DFT results

According to CHGNet 0.3.0 (machine-learned potential), the (0 0 1) surface of CrF₂ (P2₁/c) (film thickness 9.4 Å) has a surface energy per unit area of 0.53 J/m^2.
According to DFT (PBE), the (1 1 0) surface of Li₂ScAg₂ (C2/m) (film thickness 6.9 Å) (remark: doubtful: it includes the strain energy of another functional's geometry) has a surface energy per unit area of 0.89 J/m^2.
At the DFT (PBE) level, the (1 0 0) surface of Au₃In (Pmmn) (film thickness 7.1 Å) (remark: doubtful: it includes the strain energy of another functional's geometry) shows a surface energy per unit area of 0.42 J/m^2.
At the DFT (LDA) level, the (001) surface of TlI (Fm-3m) (7.1 Å film) (remark: doubtful: it includes the strain energy of another functional's geometry) shows a surface energy per unit area of 0.11 J/m^2.